Calculated properties

crystal, symmetry, system, method, remark, result
Mo3S2Se2Te2, No. 8, -, DFT-HSE06, -, calculated band gap 1.16 eV
Al7As4InP4, No. 6, "neutral Al(i), periodic cell with 32 atoms", DFT-HSE06, -, calculated widest gap near the Fermi level 0.566 eV; calculated gap between filled and empty levels 0.000 eV
cubic Laves phase Cr2Ti, -, "Hf(Cr), 1 of 16 replaced", DFT (LDA), -, density of states within about 0.4 eV of the Fermi level 0.812 states/eV per atom
Cu3Au-type Ir3Ti(311) surface, -, film thickness 6.9 Å, HISS, doubtful: it includes the strain energy of another functional's geometry, surface energy 3.63 J/m²
CoPt3Se8, No. 166, "sheet, number of layers: 2", rVV10, -, cleavage energy 0.53 J/m²
Ta2W2VC5, I4/mmm, -, DFT-PBEsol, without LO-TO splitting, highest zone-center phonon frequency 774 cm⁻¹
CaPd2Zn2, I4/mmm, "(100) surface, 8.2 Å film", DFT-PBEsol, -, work function 3.80 eV
CNNbTi, No. 99, "neutral V(Nb) (next to 1 C and 5 N), periodic cell with 32 atoms", DFT-r2SCAN, -, mean outward shift of the defect site's first shell of neighbours 0.041 Å; largest shift of a host atom 0.115 Å
InLaPdPt(11-20) surface, No. 160, film thickness 6.9 Å, DFT-HSE06, -, density of states within about 0.2 eV of the Fermi level 0.515 states/eV per atom
ordered Hf0.2Zr0.8C, No. 12, "Ti(Zr) (site 1 of 2), 1 of 12 replaced", DFT-r2SCAN, -, lattice constant a 5.725 Å; lattice constant b 3.305 Å; lattice constant c 13.63 Å; mean distance from the doped site to its 6 nearest neighbours 2.289 Å; change in volume per atom -1.395 %
Al2CaO4, No. 11, -, DFT-r2SCAN, -, calculated band gap 5.66 eV
Hf3Mn2Pd, No. 123, -, r²SCAN-L, -, density of states within about 0.2 eV of the Fermi level 0.470 states/eV per atom
GeNiTi, -, "(110) film, roughly 8 angstroms thick, using the ordered phase's crystallographic axes, outermost germanium atoms replaced by tin", rMS-RPBEl, -, density of states within about 0.2 eV of the Fermi level 0.551 states/eV per atom
BiCaCu, No. 216, -, SOGGA, -, calculated band gap 0.00 eV
Hf2IrNi3Si4, No. 115, "Co(Ni) (8-fold site), 1 of 12 replaced", DFT-PBEsol, -, density of states within about 0.4 eV of the Fermi level 0.332 states/eV per atom
Ag2Mo5, No. 139, "neutral V(Ag), periodic cell with 35 atoms", r²SCAN+D3(BJ)+SOC, -, density of states within about 0.4 eV of the Fermi level 0.682 states/eV per atom